When a C atom (in C7H9; bonded to 2 H and 2 C) of the adsorbed product of the step Ru(EtCp)2 → Ru(EtCp)* + EtCp* on (2×2) phase of fcc-site O on Ir(111) at 1/4 ML coverage (adsorbate coverage of 0.98 per nm²) is calculated with r2SCAN ΔSCF on r2SCAN+rVV10 geometries (remark: its lab check passed, but had no case like this; the product may have lower forms), the BE(C 1s) relative to the Fermi edge with single-line experimental calibration is 284.63 eV.
We ran LAK on r2SCAN geometries on an O atom (bonded to 1 Ga and 2 Zn; 3.08 Å from the defect) at interstitial H (charge -1; as H on metal; nearest metals Ga at 1.6 Å, Zn at 2.9 Å, Zn at 3.1 Å, Ga at 3.2 Å and Zn at 3.4 Å) in amorphous oxide of Ga and Zn in the atomic ratio 1:2 (remark: such values missed their lab check; a learned potential made the glass; usually not the lowest form at this charge; the sign means little, as η is near 1) and found that its ¹⁷O NMR quadrupolar coupling parameter C_Q is 4.36 MHz.
We ran r2SCAN on r2SCAN+rVV10 geometries on an O atom (bonded to C and Si; one of 2 alike) of intact adsorbed Si(OEt)4 on fluorinated monoclinic HfO2(-111) with a surface F density of 18.3 × 10¹⁴ cm⁻² (adsorbate coverage of 0.76 per nm²) (remark: the surface is metastable, as it has a lower form; a bond of the surface opens) and found that its initial-state Bader charge of O (no core hole) is -1.40 e, its Bader charge of O with the core hole (hole charge included) is -0.78 e, its Bader electron gain ΔN of the adsorbate in response to core ionization (overestimates the transferred charge) is 0.08 and its peak-to-peak variation of the initial-state oxygen 1s shift among like atoms is 0.23 eV.
We ran r2SCAN ΔSCF on r2SCAN+rVV10 geometries on an O atom (in C5H2F6O2; bonded to C, and to Si of the surface; accepting an H bond from O) of reacted hexafluoroacetylacetone (enol) (inserted into a surface Ge-Si bond) on Si0.5Ge0.5(100) with every Si–Ge dimer saturated by OH (on Si) and H (on Ge), adjacent dimers in a row oppositely oriented (adsorbate coverage of 0.82 per nm²) (remark: not checked against measurements; one random arrangement of the alloy; other products may be lower) and found that its O 1s binding energy shift with respect to O bonded to C in Hhfac vapor is -2.23 eV, its initial-state part of the O 1s shift (relative to O bonded to C in gaseous Hhfac) is -0.48 eV and its screening (final-state) part of the O 1s binding-energy shift vs. O bonded to C in gas-phase hexafluoroacetylacetone is -1.75 eV.
When the reaction AlCl2I* → AlCl2* + I* on Al/Cu-terminated η2-CuAl(001) (axes b < c < a) is calculated with harmonic transition-state theory on optB88-vdW//rev-vdW-DF2 (remark: the same calculation in rev-vdW-DF2 missed its lab check on barriers), the decadic logarithm of the forward rate coefficient in s⁻¹ at 200 °C is 9.4, the decadic logarithm of the forward rate coefficient in s⁻¹ at 300 °C is 10.1, the decadic logarithm of the forward rate coefficient in s⁻¹ at 400 °C is 10.5, the log10 of the site-normalized backward rate constant in s⁻¹ at unit coverages, 300 °C is 9.8 and the log10 of the reactive sticking probability at 300 °C is 0.0.
When SiH3F on Si-terminated HfSi(210) (b < c < a setting) is calculated with rev-vdW-DF2, the change in zero-point energy upon adsorption is 0.03 eV, the net adsorbate charge (Bader partitioning of the electron density) is -0.65 e, the adsorption-induced work function change at a coverage of one adsorbate per 1.07 nm² is 0.42 eV and the highest harmonic vibrational frequency of the adsorbate is 2148 cm⁻¹.
When a single interstitial Fe atom in a-Si3N4 (ground-state site in each structural model, averaged over models) is calculated with HSE06 on r2SCAN geometries (remark: not checked against measurements; a learned potential made the glass; the guest binds to a flaw of the glass in some cells; charge or spin leaves the guest in some cells; inside a band), the ε(+3/+2) − Ev is -0.04 eV.
When a surface Ru atom (bonded to 9 Ru, and to N and Hf of the adsorbate; 0.2 Å above the adsorbate-free surface's top heavy atom; one of 2 alike) beside intact adsorbed Hf(NEt2)4 on uncovered (0001) face of ruthenium (adsorbate coverage of 0.63 per nm²) is calculated with PBEsol ΔSCF on r2SCAN+rVV10 geometries (remark: its lab check passed, but had no case like this), the BE(Ru 3d5/2) relative to the Fermi edge with single-line experimental calibration is 279.75 eV and the EB(Ru 3d5/2) − EB(substrate Ru 3d5/2) is -0.25 eV.
When the vacancy-Be pair (Vac_C–Be_C) in cubic diamond (C) (charge +1, spin 1/2, about Cs symmetry, nucleus: C with 4 C at 1.54 to 1.57 Å, 2.44 Å from the atom with the most spin) is calculated with DD-PBE0 on HSE06 geometries (remark: may not be the lowest state of this charge), the isotropic ¹³C hyperfine coupling constant is 11.4 MHz, the b(¹³C) (where A∥ = a + 2b) is 2.50 MHz and the spin density integrated over the atom's Voronoi cell is 0.019 electrons.
We ran PBEsol on r2SCAN geometries on one impact of a neutral 25 eV Ar atom on clean (100) surface of silicon with buckled dimers in a p(2×2) arrangement (incident at 30° from the normal, on a line that passes 0.69 Å from Si at the top and 1.27 Å from Si 1.4 Å below the top, slab at 0 K) (remark: not checked against measurements; not converged with the k-mesh; one trajectory, not a mean) and found that its net energy change of the relaxed slab plus any departed species at rest, relative to the pristine slab and the free projectile is 2.50 eV.
We ran r2SCAN+rVV10 on Co_3 on clean α-MoO3(010) (most stable configuration found, no reaction with the surface) (remark: this method missed its lab check; an atom lies within the surface; may include a change of the surface itself; includes the cost of raising sunken adatoms to the surface) and found that its energy per atom to break the cluster up completely into isolated adatoms on the surface is -0.60 eV and its dissociation energy for loss of one atom as an isolated adatom is -0.80 eV.
When a Zn atom (bonded to 3 O; to 4 O without the defect; 1.91 Å from the defect) at an O vacancy with one H 4.6 Å away (charge +1; as H on metal; the missing O was bonded to 1 In and 3 Zn; the metals nearest to the vacant site are Zn at 1.9 Å, Zn at 2.3 Å, In at 2.6 Å, Zn at 2.9 Å and Ga at 3.2 Å) in amorphous InGaZnO4 (cooled at 270 K/ps) is calculated with r²SCAN (remark: not checked against measurements; a learned potential made the glass; includes a lasting rearrangement of the glass; without the cell's charged background, about 0.2 eV higher per unit of positive charge; with the core hole its sign may differ), the Zn 1s BE shift (initial state only) vs. mean Zn BE of the defect-free film is 0.54 eV and the ΔEB(Zn 1s, initial state) with respect to the same site in the defect-free cell is 0.73 eV.